Within DFT (r2SCAN), a B atom occupying a C lattice site (B_C) (next to 6 Ti) in rhombohedral WTi7C4 (space group R3m) (1 in 8) is found to have a substitution energy of 1.37 eV.
Within DFT-LDA, rhombohedral WHfCGe (space group R3m) is found to have a density of states within about 0.4 eV of the Fermi level of 0.369 states/eV per atom.
Within optB88-vdW, LiNbO3-type TiMnO3 (remark: not the ground state) is found to have a net magnetic moment of 1.00 μB per atom.
Within DFT (PBE), rhombohedral Al2B3As5 (11-20) (space group R3m) (7.2 Å film) is found to have an electron affinity of 4.48 eV.